Simulation summary

low-density a-InGaZnO4 (ρ = 4.75 g/cm³), O atom (bonded to 1 In, 1 Ga and 1 Zn at 1.84 to 2.08 Å), defect-free quenched configuration #7
functional: LAK on r²SCAN geometries
remark: such values missed their lab check; a learned potential made the glass
electric quadrupole coupling constant C_Q of the O-17 nucleus: 5.10 MHz

amorphous oxide of Ga and Zn in the atomic ratio 1:5, O atom (bonded to 4 Zn; 3.80 Å from the defect) at interstitial H (charge +1; as a hydroxyl; nearest metals Zn at 2.3 Å, Zn at 2.4 Å, Zn at 2.5 Å, Zn at 2.7 Å and Zn at 2.7 Å)
functional: LAK on r²SCAN geometries
remark: such values missed their lab check; a learned potential made the glass; includes a lasting rearrangement of the glass
electric quadrupole coupling constant C_Q of the O-17 nucleus: 2.13 MHz

amorphous oxide of Ga and Zn in the atomic ratio 2:1, O atom (bonded to 2 Ga and 1 Zn; to 3 Ga and 1 Zn without the defect; 3.86 Å from the defect) at interstitial H (charge +1; as a hydroxyl; nearest metals Zn at 2.3 Å, Ga at 2.4 Å, Zn at 2.6 Å, Zn at 2.8 Å and Ga at 3.1 Å)
functional: r2SCAN meta-GGA
remark: such values missed their lab check; a learned potential made the glass
electric quadrupole coupling constant C_Q of the O-17 nucleus: -3.43 MHz
electric-field-gradient (EFG) asymmetry η: 0.78

amorphous mixed oxide of indium, gallium and zinc in the atomic proportions 10:1:1, O atom (bonded to 3 In and 1 Zn; 3.39 Å from the defect) at an O vacancy holding one H (charge +1; as H on metal; the missing O was bonded to 3 In; nearest metals In at 1.9 Å, In at 2.2 Å, In at 2.8 Å, In at 3.3 Å and In at 3.6 Å)
functional: LAK on r²SCAN geometries
remark: such values missed their lab check; a learned potential made the glass
electric quadrupole coupling constant C_Q of the O-17 nucleus: 3.33 MHz

amorphous mixed oxide of indium, gallium and zinc in the atomic proportions 2:1:2, O atom (bonded to 1 In and 2 Zn; 3.08 Å from the defect) at an O vacancy (charge 0; the missing O was bonded to 3 In; nearest metals In at 1.8 Å, In at 1.9 Å, In at 2.5 Å, In at 3.2 Å and Zn at 3.5 Å)
functional: HSE06 on r²SCAN geometries
remark: such values missed their lab check; a learned potential made the glass
electric quadrupole coupling constant C_Q of the O-17 nucleus: 5.02 MHz

amorphous mixed oxide of indium, gallium and zinc in the atomic proportions 1:4:1, O atom (bonded to 3 Ga; 3.01 Å from the defect) at interstitial H (charge +1; as a hydroxyl; nearest metals Ga at 2.5 Å, Zn at 2.5 Å, In at 3.0 Å, Ga at 3.4 Å and In at 3.4 Å)
functional: r2SCAN meta-GGA
remark: such values missed their lab check; a learned potential made the glass; the sign means little, as η is near 1
electric quadrupole coupling constant C_Q of the O-17 nucleus: 2.60 MHz
electric-field-gradient (EFG) asymmetry η: 0.94

amorphous oxide of In and Ga in the atomic ratio 1:5, O atom (bonded to 2 In and 2 Ga; 3.20 Å from the defect) at interstitial H (charge -1; as H on metal; nearest metals Ga at 1.7 Å, In at 2.0 Å, Ga at 3.1 Å, Ga at 3.2 Å and Ga at 3.2 Å)
functional: LAK on r²SCAN geometries
remark: such values missed their lab check; a learned potential made the glass; usually not the lowest form at this charge; includes a lasting rearrangement of the glass
electric quadrupole coupling constant C_Q of the O-17 nucleus: -4.04 MHz

amorphous mixed oxide of indium, gallium and zinc in the atomic proportions 1:1:4, O atom (bonded to 1 Ga and 3 Zn at 1.87 to 2.06 Å), defect-free quenched configuration #2
functional: HSE06 on r²SCAN geometries
remark: such values missed their lab check; a learned potential made the glass
electric quadrupole coupling constant C_Q of the O-17 nucleus: -2.88 MHz

amorphous In-Ga-Zn oxide (In:Ga:Zn = 1:3:2), O atom (bonded to 3 In and 1 Zn; 3.17 Å from the defect) at an O vacancy holding one H (charge +1; as H on metal; the missing O was bonded to 1 In and 2 Ga; nearest metals Ga at 1.9 Å, Ga at 1.9 Å, In at 2.7 Å, Zn at 3.4 Å and In at 3.5 Å)
functional: LAK on r²SCAN geometries
remark: such values missed their lab check; a learned potential made the glass
electric quadrupole coupling constant C_Q of the O-17 nucleus: -2.71 MHz

amorphous mixed oxide of indium, gallium and zinc in the atomic proportions 1:3:6, O atom (of a hydroxyl; neighbours Ga at 1.97 Å (which has 4 O), Zn at 2.09 Å (4 O), In at 2.52 Å (4 O); H at 0.999 Å; 1.0 Å from the defect) at interstitial H (charge -1; as a hydroxyl; nearest metals Ga at 2.4 Å, Zn at 2.6 Å, In at 2.7 Å, In at 2.7 Å and Zn at 3.0 Å)
functional: r2SCAN meta-GGA
remark: such values missed their lab check; a learned potential made the glass; metals trap two of the electrons, and in HSE06 such forms are almost never as stable as charge +1; the sign means little, as η is near 1
electric quadrupole coupling constant C_Q of the O-17 nucleus: 4.33 MHz
electric-field-gradient (EFG) asymmetry η: 0.92

amorphous In-Ga-Zn oxide (In:Ga:Zn = 2:3:1), O atom (bonded to 1 In and 2 Ga at 1.79 to 2.11 Å), defect-free, quenched sample 2
functional: r²SCAN with semicore states
remark: such values missed their lab check; a learned potential made the glass; the sign means little, as η is near 1
electric quadrupole coupling constant C_Q of the O-17 nucleus: -4.63 MHz

amorphous mixed oxide of indium, gallium and zinc in the atomic proportions 2:1:1, O atom (bonded to 3 In and 1 Ga at 1.92 to 2.28 Å), defect-free quenched configuration #2
functional: LAK on r²SCAN geometries
remark: such values missed their lab check; a learned potential made the glass
electric quadrupole coupling constant C_Q of the O-17 nucleus: -1.57 MHz

amorphous mixed oxide of indium, gallium and zinc in the atomic proportions 3:2:1, O atom (bonded to 3 In and 1 Ga at 1.86 to 2.41 Å), defect-free quenched configuration #2
functional: r²SCAN with semicore states
remark: such values missed their lab check; a learned potential made the glass
electric quadrupole coupling constant C_Q of the O-17 nucleus: -2.98 MHz

amorphous In-Ga oxide (In:Ga = 3:1), O atom (bonded to 2 In and 2 Ga; to 1 In and 2 Ga without the defect; 2.70 Å from the defect) at an O vacancy holding one H (charge +1; as H on metal; the missing O was bonded to 3 In and 1 Ga; nearest metals Ga at 1.8 Å, In at 2.3 Å, In at 2.4 Å, In at 2.8 Å and In at 3.7 Å)
functional: LAK on r²SCAN geometries
remark: such values missed their lab check; a learned potential made the glass
electric quadrupole coupling constant C_Q of the O-17 nucleus: -3.84 MHz

amorphous mixed oxide of indium, gallium and zinc in the atomic proportions 3:1:1, O atom (bonded to 2 In and 1 Ga at 1.86 to 2.16 Å), defect-free quenched configuration #2
functional: LAK on r²SCAN geometries
remark: such values missed their lab check; a learned potential made the glass
electric quadrupole coupling constant C_Q of the O-17 nucleus: 1.96 MHz

amorphous mixed oxide of indium, gallium and zinc in the atomic proportions 3:1:2, O atom (bonded to 1 In, 1 Ga and 1 Zn; 3.77 Å from the defect) at interstitial H (charge +1; as a hydroxyl; nearest metals In at 2.6 Å, In at 2.7 Å, In at 2.7 Å, Zn at 2.9 Å and Ga at 3.0 Å)
functional: LAK on r²SCAN geometries
remark: such values missed their lab check; a learned potential made the glass; the structure isn't a minimum in HSE06
electric quadrupole coupling constant C_Q of the O-17 nucleus: 4.50 MHz

Ga2O3 with an amorphous structure, O atom (bonded to 3 Ga at 1.84 to 1.89 Å), defect-free quenched configuration #1
functional: LAK on r²SCAN geometries
remark: such values missed their lab check; a learned potential made the glass
electric quadrupole coupling constant C_Q of the O-17 nucleus: 5.40 MHz

amorphous mixed oxide of indium, gallium and zinc in the atomic proportions 2:2:1, O atom (bonded to 2 In and 2 Ga; 2.98 Å from the defect) at interstitial H (charge +1; as a hydroxyl; nearest metals Ga at 2.5 Å, Zn at 2.6 Å, In at 2.8 Å, In at 2.8 Å and In at 3.0 Å)
functional: HSE06 on r²SCAN geometries
remark: such values missed their lab check; a learned potential made the glass
electric quadrupole coupling constant C_Q of the O-17 nucleus: -3.41 MHz

amorphous mixed oxide of indium, gallium and zinc in the atomic proportions 5:1:6, O atom (bonded to 2 In and 2 Zn; 2.09 Å from the defect) at an O vacancy holding one H (charge -1; as H on metal; the missing O was bonded to 2 In and 2 Zn; nearest metals Zn at 1.8 Å, In at 2.0 Å, Zn at 2.3 Å, In at 2.7 Å and In at 3.7 Å)
functional: LAK on r²SCAN geometries
remark: such values missed their lab check; a learned potential made the glass; it may ionize in a larger cell; metals trap two of the electrons, and in HSE06 such forms are almost never as stable as charge +1
electric quadrupole coupling constant C_Q of the O-17 nucleus: 2.51 MHz

amorphous In-Zn oxide (In:Zn = 1:1), O atom (bonded to 3 In and 1 Zn; 3.35 Å from the defect) at interstitial H (charge +1; as a hydroxyl; nearest metals In at 2.5 Å, In at 2.6 Å, In at 2.9 Å, In at 3.2 Å and Zn at 3.2 Å)
functional: LAK on r²SCAN geometries
remark: such values missed their lab check; a learned potential made the glass; includes a lasting rearrangement of the glass
electric quadrupole coupling constant C_Q of the O-17 nucleus: 1.76 MHz

amorphous oxide of In and Ga in the atomic ratio 1:2, O atom (bonded to 2 In and 1 Ga; 2.71 Å from the defect) at an O vacancy holding one H (charge +1; as H on metal; the missing O was bonded to 1 In and 2 Ga; nearest metals Ga at 1.9 Å, Ga at 2.0 Å, In at 2.3 Å, In at 3.3 Å and Ga at 3.5 Å)
functional: LAK on r²SCAN geometries
remark: such values missed their lab check; a learned potential made the glass
electric quadrupole coupling constant C_Q of the O-17 nucleus: 3.80 MHz